DFT results

Calculations on orthorhombic ScSi in #63 (ideal stoichiometry) with RPBE + transition-state theory with r2SCAN vibrations (remark: the same calculation in r2SCAN missed its lab check on diffusion in compounds; a lower path may exist) yield a Arrhenius activation energy at 300 °C of the net-transport (not tracer) diffusivity of whole formula units (along a) of 4.46 eV, a log10 of the net-transport (not tracer) diffusivity of whole formula units in cm²/s at 100 °C (along a) of -59.1, a log10 of the net-transport (not tracer) diffusivity of whole formula units in cm²/s at 300 °C (along a) of -38.1 and a log10 of the net-transport (not tracer) diffusivity of whole formula units in cm²/s at 400 °C (along a) of -32.3.
Calculations on orthorhombic ZrSi2 in #63 (0.2 atomic percent excess zirconium) with RPBE + transition-state theory with r2SCAN vibrations (remark: the same calculation in r2SCAN missed its lab check on diffusion in compounds; a lower path may exist) yield a Arrhenius activation energy at 300 °C of the net-transport (not tracer) diffusivity of whole formula units (along a) of 1.97 eV, a log10 of the net-transport (not tracer) diffusivity of whole formula units in cm²/s at 100 °C (along a) of -34.2, a log10 of the net-transport (not tracer) diffusivity of whole formula units in cm²/s at 300 °C (along a) of -24.9 and a log10 of the net-transport (not tracer) diffusivity of whole formula units in cm²/s at 400 °C (along a) of -22.3.